First-principles data

sinoite (Si2ON2), As_N / G0W0 from r²SCAN + r²SCAN relaxation energies (remark: an unsure finite-size correction; the host's gap may be too narrow; not converged with the cell's size; not checked against measurements) / (+1/+2) thermodynamic transition level above the valence band edge: 0.99 eV
CH2NH(a) → CH2(a) + NH(a), HfN(100), Hf/N termination / harmonic transition-state theory on optB88-vdW//rev-vdW-DF2 (remark: the same calculation in rev-vdW-DF2 missed its lab check on barriers; the program warned about an electronic state) / log10(k_f/s⁻¹) at 200 °C: 0.8 / log10(k_f/s⁻¹) at 300 °C: 3.0 / log10(k_f/s⁻¹) at 400 °C: 4.6 / base-10 logarithm of the per-site reverse rate constant in s⁻¹ at 300 °C and unit coverages: 5.4 / log10 of the reactive sticking probability at 300 °C: 0.0
a-InGaO (In:Ga = 1:2), Ga atom (bonded to 4 O; 3.84 Å from the defect) at an O vacancy (charge +2; the missing O was bonded to 1 In and 2 Ga; nearest metals Ga at 2.1 Å, In at 2.1 Å, Ga at 2.2 Å, Ga at 2.6 Å and Ga at 3.4 Å) / HSE06 on r²SCAN geometries (remark: such values missed their lab check; a learned potential made the glass; includes a lasting rearrangement of the glass) / ⁷¹Ga quadrupole coupling constant (C_Q): 22.4 MHz
CH3CH2CH2CH2 adsorbed on N/Ti-terminated TiN(100) / rev-vdW-DF2 / adsorbate net charge from Bader charge analysis: -0.54 e / Δφ on adsorption at 1.07 nm² per adsorbate: 0.22 eV / largest harmonic frequency of the adsorbed species: 3005 cm^-1
GaP, V_P, charge -1, atom: P with 4 Ga at 2.35 to 2.38 Å, 3.9 Å from the defect / r²SCAN ΔSCF (remark: such values missed their lab check, which had only other elements) / P 2p core-level shift relative to the perfect crystal: -0.45 eV / P 2p initial-state CLS vs. defect-free bulk: -0.39 eV / ΔE_B(P 2p) due to final-state effects (vs. the pristine host): -0.06 eV
isolated neutral Co–Pt atom pair, lowest state found, E(AB) − E(A) − E(B) / scalar-relativistic r²SCAN (remark: not checked against measurements; r2SCAN's free Co atom has a configuration that isn't the lowest in CCSD(T); lacks spin-orbit coupling, which matters here) / interaction potential at an internuclear distance of 1 Å: 147.3 eV / interaction potential at an internuclear distance of 1.1 Å: 89.28 eV / interaction potential at an internuclear distance of 1.2 Å: 54.09 eV / interaction potential at an internuclear distance of 1.3 Å: 32.24 eV / interaction potential at an internuclear distance of 1.4 Å: 18.60 eV / interaction potential at an internuclear distance of 1.5 Å: 10.06 eV
B in place of Si at the MoSi2(110) (tetragonal) / TaN(0001) (WC-type, Ta-terminated) coincidence interface, Γ = 1/0.71 atoms/nm², 4:9 interface supercell, twisted by 0.1°, TaN lattice strained 2.8% and 2.5% / r2SCAN (remark: this method missed its lab check; an idealized interface, with no sites tried inside the TaN; the host has moments that may be an artifact; the conductor would break within itself first) / Rice-Wang strengthening energy per solute atom (positive = strengthening, negative = embrittling), solute remaining on the TaN surface: 0.13 eV / solute-induced change in the work of separation per unit area, with the solute left on the TaN fracture surface: 0.03 J/m2
process SO2Cl(g) + e⁻ → SOCl(g) + O⁺(g) + 2e⁻ / CCSD(T)//ωB97X-D3(BJ) (remark: not checked against measurements) / minimum energy thermochemically required for the reaction at 0 K: 17.09 eV
gaseous Mn(OH)(CO)3, name: tricarbonyl(hydroxo)manganese / r²SCAN-D4//ωB97X-D3(BJ) (remark: not checked against measurements; the double hybrid and the other functionals disagree) / ionization energy without geometry relaxation: 8.95 eV / vertical electron affinity: 1.09 eV / EA (adiabatic): 1.73 eV / vertical detachment energy of the anion: 2.18 eV
bare Ru(0001) surface, reaction SiH2(NEt2)2 → SiH(NEt2)2* + H* (SiH2(NEt2)2 = bis(diethylamino)silane) at a full inhibitor layer of (dimethylamino)trimethylsilane (bound by SiMe3(NMe2) → SiC5H14N* + ½ H2; 1.9 per nm²), 1.57 nm² surface unit cell, gas-phase pressure of 10 Pa / transition-state theory on r²SCAN+rVV10 (remark: not checked against measurements; from a constrained structure, not a true saddle; the inhibitors move aside, over an unknown barrier; the rate leaves out the wait in a deeper state, so may be far too fast; the top may be a constrained point on the way into the layer; with estimated vibrations) / log10 of the site-normalised net rate (s⁻¹) at 150 °C, parallel reactions not considered: -5.2 / log10 of the site-normalised net rate (s⁻¹) at 250 °C, parallel reactions not considered: -4.8 / log10 of the site-normalised net rate (s⁻¹) at 350 °C, parallel reactions not considered: -4.4
CsCl-type NiAl Σ3 (112)[1-10] symmetric tilt boundary with W replacing Ni, solute concentration per unit boundary area: 4.98 nm⁻² / LAK + Landauer transport (remark: the same calculation in r2SCAN missed its lab check on pure metals' clean boundaries; may not be converged) / added area-specific resistance vs. the undoped boundary: 0.856 fΩ m² / resistance-area product: 1.16 fΩ m² / average probability of electron reflection: 54.9 % / conductance per area from the Landauer formula: 0.4721 ×10¹⁵ S/m²
InGaZnO4 (amorphous, low density, 5.53 g/cm³), Ga atom (with a share of the trapped electrons; neighbours O at 1.88, 1.92 and 1.95 Å; nearest metal Zn at 2.44 Å; 4.25 Å from the defect) at an O vacancy holding one H (charge -1; as H on metal; the missing O was bonded to 2 In and 1 Zn; nearest metals In at 2.0 Å, In at 2.1 Å, Zn at 2.7 Å, Zn at 3.5 Å and In at 3.6 Å) / r2SCAN (remark: a learned potential made the glass; it may ionize in a larger cell; metals trap two of the electrons, and in HSE06 such forms are almost never as stable as charge +1) / n_s(defect) − n_s(no defect) within the same atom's sphere: 0.13
amorphous In-Ga-Zn oxide (In:Ga:Zn = 1:3:2), O atom (bonded to 2 Ga and 1 Zn at 1.85 to 2.01 Å), defect-free, quenched sample 2 / HSE06 on r²SCAN geometries (remark: such values missed their lab check; a learned potential made the glass) / ¹⁷O C_Q: 4.46 MHz
fluorine substituting for oxygen in amorphous indium zinc oxide with In:Zn = 1:3, at the oxygen position bound to zinc at 1.93, 2.02 and 2.03 Å and to indium at 2.11 Å before defect formation / r2SCAN (remark: a learned potential made the glass; not checked against measurements; one site in one model; in a larger cell the conduction band may take its electrons) / (−1/+1) thermodynamic transition level below the conduction band edge: -0.91 eV
splitting of surface-bound BOC(CH3)(CHC(CH3)(O)) into surface-bound acac and one B adatom on the (111) face of Ir, acac: acetylacetonate / harmonic transition-state theory on optB88-vdW//rev-vdW-DF2 (remark: the same calculation in rev-vdW-DF2 missed its lab check on barriers) / log10(k_f/s⁻¹) at 200 °C: -3.7 / log10(k_f/s⁻¹) at 300 °C: -0.6 / log10(k_f/s⁻¹) at 400 °C: 1.6 / base-10 logarithm of the per-site reverse rate constant in s⁻¹ at 300 °C and unit coverages: 7.9
a 6-atom Ir cluster on W(110), unreacted with the surface / r²SCAN+rVV10 (remark: this method missed its lab check) / energy of the heaped or upright form less the flat-lying form: 3.62 eV
the reaction CoCl* → Co* + Cl* on Si-terminated CoSi2(111) / rev-vdW-DF2 (remark: this method missed its lab check) / activation energy from the adsorbed reactant: 0.44 eV
alpha-quartz SiO2 (space group P3221) / r²SCAN+rVV10//rev-vdW-DF2 (remark: not checked against measurements) / harmonic-phonon reaction enthalpy for formation from solid Si and O2 gas (298 K, 1 bar): -3.021 eV atom⁻¹
F on O's site in amorphous In2O3, at an O site originally bonded to In at 2.12 Å, In at 2.15 Å, In at 2.17 Å, In at 2.47 Å, Fermi level at the conduction band minimum, against ½F2 and ½O2 / HISS (remark: a learned potential made the glass; not checked against measurements; one site in one model) / defect formation energy E^f[X^q] for q = +1: -1.29 eV
amorphous Al2O3 with 7.2 OH per nm², reaction [C4H9O3P]H* + MoCl5 → [C4H9O3P]MoCl4* + HCl at a full inhibitor layer of butylphosphonic acid (bound by BuPO3H2 + OH* → PC4H10O3* + H2O; 5.4 per nm²), 1.11 nm² cell / HSE06-D3(BJ)//r²SCAN+rVV10 (remark: not checked against measurements; a chelated product may be lower; one patch of a glass that a learned potential made; the reference layer relaxed to a lower form; the slab has a lower form) / reaction energy from the separated reactants to the separated products: 0.36 eV
amorphous phase of In-Ga-Zn-O with 1:2:1 cation stoichiometry, Zn atom (bonded to 4 O; 3.73 Å from the defect) at interstitial H (charge +1; as a hydroxyl; nearest metals Zn at 2.4 Å, In at 2.6 Å, In at 2.6 Å, Ga at 2.9 Å and Ga at 3.0 Å) / HSE06 on r²SCAN geometries (remark: such values missed their lab check; a learned potential made the glass) / ⁶⁷Zn quadrupolar coupling constant C_Q: -17.3 MHz
gas-phase dissociation AlH(OEt) → AlH + OEt / CCSD(T)//ωB97X-D3(BJ) (remark: not checked against measurements; a structure keeps a stray imaginary mode) / bond dissociation energy (BDE) at 0 K: 3.44 eV
reactant complex of the gas-phase reaction HfCpCl3 + SiF(OSiH3)3 → HfCl3F + Si(OSiH3)3(cyclo[CHCHCHCHCH]), singlet; second reactant: a molecular model of a fluoride; surface modeled: silica / PBE0-D3(BJ)//ωB97X-D3(BJ) (remark: not checked against measurements) / enthalpy relative to the separated reactants at 298 K: -29.1 kJ mol⁻¹
gas-phase dissociation MoO2Cl(OtBu) → MoO2(OtBu) + Cl / B2GP-PLYP-D3(BJ)//ωB97X-D3(BJ) (remark: not checked against measurements) / bond dissociation energy (BDE) at 0 K: 4.47 eV
cubic NbC (space group Fm-3m, #225), Al solute, chemical potentials bounded by the elemental phases or spontaneous vacancy formation, competing compounds not considered / optB86b-vdW on r²SCAN geometries (remark: the same calculation in r2SCAN missed its lab check; this route is in doubt) / activation energy for Nb-vacancy-mediated diffusion at equilibrium under Nb-rich conditions, referenced to the most stable site: 8.28 eV / equilibrium activation energy for diffusion by the C vacancy mechanism, relative to its most stable site (Nb-rich limit): 5.87 eV / equilibrium activation energy for diffusion by the Nb vacancy mechanism, relative to its most stable site (C-rich limit): 8.15 eV / activation energy for C-vacancy-mediated diffusion at equilibrium under C-rich conditions, referenced to the most stable site: 6.25 eV
Ge, N_Ge–N_Ge center, at the experimental lattice parameters, charge state 0 / r2SCAN (remark: such values missed their lab check; one k-point can split like atoms by about 0.3 eV) / initial-state Ge 2p core-level binding-energy shift relative to the perfect crystal, averaged over 6 atoms 2.9 Å from the defect center: 0.44 eV / initial-state Ge 2p core-level binding-energy shift relative to the perfect crystal, averaged over 2 atoms 4.0 Å from the defect center: 0.08 eV / initial-state Ge 2p core-level binding-energy shift relative to the perfect crystal, averaged over 6 atoms 5.1 Å from the defect center: -0.13 eV
SiCl2F2_ad → SiCl2F_ad + F_ad on PtSi (011) (Si-terminated, axes b < a < c) / RPBE//rev-vdW-DF2 (remark: the reactant is unbound in this method, so this means little) / activation energy from the adsorbed reactant: 1.01 eV
an isolated pair of neutral N and Al atoms, lowest electronic state found, the interaction energy over the bare nuclei's repulsion / scalar-relativistic r²SCAN (remark: not checked against measurements) / screening function χ at an internuclear separation of 0.7 Å: 0.0475 / screening function χ at an internuclear separation of 0.8 Å: 0.0350 / screening function χ at an internuclear separation of 0.9 Å: 0.0256 / screening function χ at an internuclear separation of 1 Å: 0.0177 / screening function χ at an internuclear separation of 1.1 Å: 0.0111 / screening function χ at an internuclear separation of 1.2 Å: 0.00592
amorphous HfO2/amorphous SiO2 heterostructure, Si atom (bonded to 4 O at 1.59 to 1.71 Å; 2.3 Å from the defect's centre; 1.8 Å into the amorphous SiO2 from the interface) at interstitial H (charge +1; 2.3 Å into the amorphous SiO2 from the interface) in a stack / HSE06 ΔSCF (remark: atoms' shifts narrowly missed their lab check; one small model of the interface; includes a wider rearrangement of the stack; atoms move off their sites; the frozen core made Si's shifts 12% too large in test molecules) / core-level shift (CLS) of Si 2p from its mean binding energy inside the pristine (defect-free) amorphous SiO2: 0.42 eV
electron-induced dipolar dissociation of gaseous HfCl3(OSiH3) into HfCl3⁺ and SiH3O⁻ / CCSD(T)//ωB97X-D3(BJ) (remark: not checked against measurements) / minimum energy thermochemically required for the reaction at 0 K: 10.72 eV
cubic Laves phase Pd2Sr (space group Fd-3m, #227), relaxed using the r2SCAN functional / HSE06 + Boltzmann transport with a constant mean free path (remark: not checked against measurements) / transverse orbital magnetoresistance Δρ/ρ at Bλ = 100 T nm (averaged over three axes): 1.2 % / transverse orbital magnetoresistance Δρ/ρ at Bλ = 1000 T nm (averaged over three axes): 57 % / orbital contribution to the longitudinal magnetoresistance at Bλ = 100 T nm, averaged over x, y and z: 0.33 % / orbital contribution to the longitudinal magnetoresistance at Bλ = 1000 T nm, averaged over x, y and z: 7.2 %
O-substituted wurtzite Al0.75Sc0.25N (anion-site fraction 6.25%) with compensating cation vacancies (cation-site fraction 2.08%), (0001) monodomain film, in-plane biaxial strain -3%, a single quasi-random Al35Sc12N45O3 configuration / r²SCAN+rVV10 (remark: this method missed its lab check) / out-of-plane d33,f of a substrate-clamped film: 4.10 pm/V